an isolated slab with 6 metal-atom layers built from bulk ferroelectric Pca21 HfO₂ in the (001) orientation (polar axis c, 1×2 cell, with 2 × (OH⁻ added on the positive face and H⁺ added on the negative face), doped with 1 La for Hf and 1 interstitial H per 52 Å² cell, dopants in the outermost cation layer at the polarization's positive face) was studied in LDA on r2SCAN+rVV10 geometries (remark: the same calculation in r2SCAN+rVV10 missed its lab check; includes a lasting rearrangement of the host), where its segregation energy relative to the film center (negative if favorable) equals -1.449 eV per La.